Calculated properties

Formula; Symmetry; System; Method; Remark; Result
manganese interstitial in amorphous HfSiO₄; -; charge state +2, E_F at midgap, averaged over the lowest-energy site of each cell; HSE06 on r2SCAN geometries; "not checked against measurements; a learned potential made the glass"; formation energy with μ_Mn set to the energy of an isolated Mn atom -4.19 eV
In-Ga-Zn oxide (amorphous, 1:3:2 metal atomic ratio); -; "Ga atom (bonded to 4 O; 3.90 Å from the defect) at interstitial H (charge +1; as a hydroxyl; nearest metals Ga at 2.5 Å, Ga at 2.5 Å, Ga at 3.3 Å, Zn at 3.4 Å and Ga at 3.5 Å)"; r²SCAN; "not checked against measurements; a learned potential made the glass; without the cell's charged background, about 0.2 eV higher per unit of positive charge; with the core hole its sign may differ"; "initial-state Ga 1s core-level shift (CLS) from the mean Ga binding energy in the defect-free film 0.42 eV; Ga 1s binding energy shift in the initial-state approximation, relative to the same atom without the defect -0.16 eV"
gaseous AsCl2(NHtBu); -; name: (tert-butylamino)dichloroarsine; binary-encounter-Bethe (BEB) theory on G0W0 levels//ωB97X-D3(BJ); not checked against measurements; "total EI cross section (70 eV) 24.6 Å²; total EI cross section (100 eV) 23.6 Å²; total EI cross section (200 eV) 18.3 Å²; total EI cross section (500 eV) 10.6 Å²; total EI cross section (1000 eV) 6.34 Å²"
amorphous In-Ga-Zn oxide (In:Ga:Zn = 5:1:6); -; "In atom (neighbours O at 2.04, 2.04, 2.06 and 2.06 Å; nearest metal Ga at 3.16 Å; 2.24 Å from the defect) at an O vacancy (charge +2; the missing O was bonded to 2 In and 2 Zn; nearest metals Zn at 2.2 Å, In at 2.2 Å, Zn at 2.6 Å, In at 2.6 Å and Ga at 3.3 Å)"; LAK ΔSCF on r2SCAN geometries; "not checked against measurements; a learned potential made the glass; without the cell's charged background, about 0.2 eV higher per unit of positive charge"; XPS chemical shift ΔE_b of the In 3d level relative to its mean in the defect-free film 0.66 eV
low-quartz SiO₂(0001) slab, 9.7 geminal silanols per nm², after OH → Cl exchange at 9.7 per nm²; -; recoil ejection of OSiCl3 from the surface, 21.11 eV of recoil energy imparted along the outward normal to the entire OSiCl₃ moiety, attached via 1 O–Si bond with its O lying 2.95 Å beneath the topmost atom, 1.44 nm² simulation cell, 0 K, single run; r2SCAN molecular dynamics; -; greatest atomic displacement in the substrate at the instant the recoiling OSiCl₃ escapes 1.34 Å
polar orthorhombic (Pca21) HfO2 with Sc on 6.25% of the cation sites and compensating vacancies on 1.56% of the O sites; -; (111) film at -3% biaxial strain, one quasi-random Hf30Sc2O63 cell, uniform polarization reversal through the tetragonal structure; GGA-PBEsol; "the same calculation in r2SCAN+rVV10 missed its lab check; real films switch at far lower fields"; "homogeneous-switching coercive field from the path's steepest slope, forward 10.6 MV/cm; theoretical intrinsic coercivity from the steepest slope of the polarization-reversal path, backward 8.4 MV/cm"
GaF3(01-12) with one added GaF3 unit; -; reaction Ga* + 3 F* + HI(g) → GaF2I(g) + HF(g) at the added Ga atom (originally bonded to 6 F), 2.01 nm² cell; rev-vdW-DF2//r2SCAN+rVV10; r2SCAN+rVV10 missed its lab check on which materials etch; overall reaction energy, normalised to the number of atoms removed 1.52 eV
protonolysis reaction ReCl₅ + CH₃CH(CH₃)OH → Re(CH₃CH(CH₃)O)Cl₄ + HCl in the gas phase; -; -; ωB97X-D3(BJ); -; "entropy change of the reaction at 298 K and 1 bar -22.7 J/(mol K); ZPE correction to ΔH_rxn -10.1 kJ mol⁻¹"
OH-terminated anatase TiO₂(001) (4.7 terminal OH nm⁻²); -; "N atom (in C2H8NOTi; bonded to H, 2 C and Ti; donating an H bond to O) of the adsorbed product of the step (O)2Ti(NMe2)2* + H2O → (O)2Ti(NMe2)(OH)* + HNMe2 (earlier: Ti(NMe2)4 binds at O-H and loses NMe2 as HNMe2, then the grafted group loses NMe2 as HNMe2 to another O-H), adsorbed at an areal density of 0.78/nm²"; r2SCAN ΔSCF on r2SCAN+rVV10 geometries; "its lab check passed, but had no case like this; the real surface's full reconstruction is left out; one NMe2 had taken a further hydrogen beforehand, which the equation doesn't show; the product may have lower forms"; N 1s binding energy (referenced to the vacuum level of the adsorbate-free surface, calibrated to one measured line) 406.03 eV
PtSi; Pnma; mode I cleavage on (100), MnP prototype, lattice parameters b < a < c, cut across a 0.81 Å interplanar gap, each side ending in Si; r²SCAN; in r2SCAN the structure is unstable, or nearly so, even before it's strained; "decohesion energy without relaxation at a separation of 1.05 Å beyond the equilibrium interplanar spacing 2.285 J m-2; decohesion energy without relaxation at a separation of 1.4 Å beyond the equilibrium interplanar spacing 2.835 J m-2; decohesion energy without relaxation at a separation of 1.9 Å beyond the equilibrium interplanar spacing 3.240 J m-2; decohesion energy without relaxation at a separation of 2.6 Å beyond the equilibrium interplanar spacing 3.484 J m-2; decohesion energy without relaxation at a separation of 3.6 Å beyond the equilibrium interplanar spacing 3.581 J m-2; rigid separation energy in the large-separation limit 3.623 J m-2"
subsurface N interstitial in Al-terminated γ-TiAl(110); -; indices of the four-atom cell, the most weakly bound atom of an adsorbed layer of 4.4 N atoms/nm² (3 per cell), with the others left on the surface, most stable site 2.15 to 5 Å deep; rev-vdW-DF2; -; "N height above the topmost atoms of the clean surface -2.68 Å; shortest d(N–Ti) 2.04 Å; shortest d(N–Al) 2.05 Å; distance from N to its nearest N neighbor in the adlayer 2.83 Å; Bader charge on N -2.14 e"
H-covered Ge(110); -; reaction CH3(g) + H* → CH4(g) (abstraction by a radical) at a surface Ge atom, 1.36 nm² cell; HSE06-D3(BJ)//r2SCAN+rVV10 with a ωB97M-V cluster correction; "r2SCAN+rVV10 missed its lab check on barriers; no saddle was found"; overall energy barrier including desorption (largest rise from any state to a later one) 0.11 eV